{"formula": "gas-phase conversion of Hf(N(CH₃)₂)4 to Hf(N(CH₃)₂)3(SiH₃) by SiH₄ with elimination of HN(CH₃)₂", "xc": "transition-state theory with Eckart tunneling on r²SCAN-D4//ωB97X-D3(BJ)", "remark": "not checked against measurements", "log10 of the rate constant in cm³ molecule⁻¹ s⁻¹ (100 °C, high-pressure limit)": -26.0, "log10 of the rate constant in cm³ molecule⁻¹ s⁻¹ (200 °C, high-pressure limit)": -23.2, "log10 of the rate constant in cm³ molecule⁻¹ s⁻¹ (300 °C, high-pressure limit)": -21.4, "log10 of the rate constant in cm³ molecule⁻¹ s⁻¹ (400 °C, high-pressure limit)": -20.0}
{"formula": "clean ruthenium (0001) surface", "case": "reaction HfCl4 → HfCl3* + Cl* at a full inhibitor layer of thiophene (bound by thiophene → C4H4S*; 2.5 per nm²), 1.57 nm² cell, gas at 10 Pa", "xc": "transition-state theory on r²SCAN+rVV10", "remark": "not checked against measurements; an unconfirmed saddle; the product can fall back, so it assumes a further step that takes 1 s; with estimated vibrations", "log10 of the net rate per site in s⁻¹, ignoring competing reactions (150 °C)": 0.0, "log10 of the net rate per site in s⁻¹, ignoring competing reactions (250 °C)": -2.4, "log10 of the net rate per site in s⁻¹, ignoring competing reactions (350 °C)": -4.1}
{"formula": "(111)-stacked superlattice of perovskite-structured SrTiO₃ and BaZrO₃", "case": "3 and 1 cation planes in turn, stress-free, space group R3", "xc": "DD-PBE0 on r²SCAN+rVV10 geometries", "remark": "not checked against measurements", "computed band gap [eV]": 3.7}
{"formula": "Ta₂C", "sg": "P-3m1", "case": "Si diffusion via vacancies, on Ta's site, paired with a vacancy of Ta", "xc": "r²SCAN", "remark": "not checked against measurements", "solute-vacancy binding energy (positive if they attract) [eV]": 1.10}
{"formula": "free-standing (100) slab of polar orthorhombic (Pca21) Hf₀.₅Zr₀.₅O₂ with 4 cation layers", "case": "polar axis c, Hf and Zr in alternate planes, bare", "xc": "r²SCAN+rVV10", "remark": "not checked against measurements; it may have no barrier to the lower form; only metastable", "mean bond length of O bound to 2 cations (at the polarization's negative face) [Å]": 2.02, "mean Bader charge of O bound to 2 cations (at the polarization's negative face) [e]": -1.27, "mean bond length of O bound to 3 cations (at the polarization's negative face) [Å]": 2.09, "mean Bader charge of O bound to 3 cations (at the polarization's negative face) [e]": -1.31, "mean bond length of O bound to 4 cations (at the polarization's negative face) [Å]": 2.23, "mean Bader charge of O bound to 4 cations (at the polarization's negative face) [e]": -1.34}
{"formula": "aqueous oxidation of the Si-As bond of Si(OH)3-AsH2 (a cluster model of arsenic-doped silicon) by peracetic acid", "case": "3 further explicit waters, etchant at 1 mol/L, an alternative to the lowest path found, multistep oxidation", "xc": "r²SCAN-D4/SMD//B3LYP-D4", "remark": "this method missed its lab check", "Gibbs energy barrier at 25 °C (largest rise from the reactants or any minimum reached first) [kJ/mol]": 39.8}
{"formula": "α-quartz SiO2", "sg": "P3221", "case": "Hg on Si's site, net spin 1 μB at charge -1 and 0 μB at charge -2, in a metastable form at charge -1", "xc": "r²SCAN", "remark": "such barriers missed their lab check, and real ones can be far lower", "classical capture barrier from the configuration-coordinate curves (electron capture at charge -1) [eV]": 2.48, "Marcus capture barrier (electron capture at charge -1) [eV]": 2.18, "Marcus capture barrier (hole capture at charge -2) [eV]": 1.55}
{"formula": "Si₃N₄(0001) (β phase, NH₂: 6.0 nm⁻², NH: 6.0 nm⁻²)", "case": "O atom (in C9H21O3Ti; bonded to C and Ti; one of 3 alike) of the adsorbed product of the step N-H* + Ti(OiPr)4 → N-Ti(OiPr)3* + iPrOH, coverage 0.67 per nm²", "xc": "r²SCAN ΔSCF on r²SCAN+rVV10 geometries", "remark": "its lab check passed, but had no case like this; the product may have lower forms", "core-level O 1s binding energy (from the vacuum level of the adsorbate-free surface, calibrated to one measured line) [eV]": 535.42}
{"formula": "second intermediate in the aqueous cleavage of the Si-O bond of Si(OSiH3)F2-OSiH3 (a cluster model of SiO2) by water (helped by H2PO4⁻)", "case": "3 further explicit waters, etchant at 1 mol/L, associative path; at this point: adduct", "xc": "B3LYP-D4/C-PCM", "Si-O distance (bond to the leaving group) [Å]": 1.655}
{"formula": "TiO₂ in the rutile structure", "case": "(101) film at +1% biaxial strain, space group P21/c, the ideal rutile cell's axes, single domain at 0 K and fixed strain", "xc": "LDA", "remark": "the same calculation in r2SCAN+rVV10 missed its lab check; undoped rutile TiO2 comes out much too soft", "permittivity between fields of ±1 MV/cm (normal to the film)": 274, "polarization induced by 1 MV/cm (normal to the film) [μC/cm²]": 24.22, "energy density stored at 1 MV/cm (normal to the film) [J/cm³]": 10.16}
{"formula": "HfN", "sg": "Fm-3m", "case": "Mo migration by the vacancy mechanism, on Hf's site, paired with a vacancy of Hf", "xc": "r²SCAN", "remark": "not checked against measurements; activation energies built on it missed their lab check", "migration barrier (in all three dimensions) [eV]": 4.06, "top of the highest hop in which the guest moves (above the lowest guest-vacancy pair) [eV]": 4.06}
{"formula": "aqueous oxidation of the Ge-Ge bond of GeH2(GeH3)-GeH3 (a cluster model of germanium) by H2O2 with HCl", "case": "3 further explicit waters, etchant at 1 mol/L, its parts already together, one-step oxidation", "xc": "r²SCAN-D4/SMD//B3LYP-D4", "remark": "this method missed its lab check; the change with temperature is unreliable; ωB97M-V's barriers for Ge and SiGe are far above those from measured etch rates", "log10 of the Eyring rate per bond in s⁻¹ (80 °C, 1 mol/L of preassociated etchant)": -3.7}
{"formula": "OH⁻ attack on cluster-modeled low-k organosilicate (Si(CH₃)₂(OH)-CH₃) in water with Si-C bond rupture", "case": "3 further explicit waters, etchant at 1 mol/L, an alternative to the lowest path found, associative path", "xc": "DLPNO-CCSD(T)/CBS//B3LYP-D4 plus ωB97M-V/SMD solvation", "remark": "this method missed its lab check", "Gibbs energy barrier at 25 °C (largest rise from the reactants or any minimum reached first) [kJ/mol]": 148.3}
{"formula": "reaction WHCl₃(g) + e⁻ → WCl₃⁺(g) + H⁻(g) + e⁻", "xc": "CCSD(T)//ωB97X-D3(BJ)", "remark": "not checked against measurements; a ground state's spin is unsure", "thermochemical threshold energy at 0 K [eV]": 10.33}
{"formula": "amorphous In-Ga-Zn-O (In:Ga:Zn = 1:3:2)", "case": "O atom (bonded to 2 Ga and 1 Zn; 3.31 Å from the defect) at interstitial H (charge -1; as H on metal; nearest metals Ga at 1.6 Å, Ga at 2.5 Å, Zn at 2.8 Å, Zn at 2.9 Å and Zn at 3.4 Å)", "xc": "r²SCAN", "remark": "not checked against measurements; a learned potential made the glass; usually not the lowest form at this charge; includes a lasting rearrangement of the glass; without the cell's charged background, about 0.2 eV higher per unit of positive charge; with the core hole its sign may differ", "initial-state O 1s binding-energy shift (relative to its element's mean in the defect-free film) [eV]": -0.61, "initial-state O 1s binding-energy shift (relative to the same atom without the defect) [eV]": -0.09}
{"formula": "diamond cubic Si", "sg": "Fd-3m", "case": "interstitial vanadium atom, charge +2, 3 unpaired electrons, no free-carrier scattering, 1e20 defects/cm³", "xc": "PBEsol (partly with r²SCAN force constants) + T-matrix and Boltzmann transport", "remark": "the same calculation in r2SCAN missed its lab check on dopants that give free carriers; leaves out scattering by the defect's spin or reorientation", "mean phonon-defect scattering rate (1 THz) [ns⁻¹]": 0.13, "mean phonon-defect scattering rate (1.5 THz) [ns⁻¹]": 0.72, "mean phonon-defect scattering rate (2 THz) [ns⁻¹]": 2.5, "mean phonon-defect scattering rate (3 THz) [ns⁻¹]": 18, "mean phonon-defect scattering rate (4 THz) [ns⁻¹]": 75, "mean phonon-defect scattering rate (6 THz) [ns⁻¹]": 120}